Calculated properties

Formula, Case, Method, Remark, Smallest-magnitude principal component of A(²⁷Al) [MHz], ²⁷Al principal hyperfine constant A_ii (middle in magnitude) [MHz], Largest-magnitude principal component of A(²⁷Al) [MHz]
2H-aluminum nitride, "Mo_Al, charge -1, spin 2, about C1 symmetry, nucleus: Al with 4 N at 1.86 to 1.91 Å, 3.17 Å from the atom with the most spin", HSE, the isotropic part lacks core polarization, 5.84, 6.25, 7.57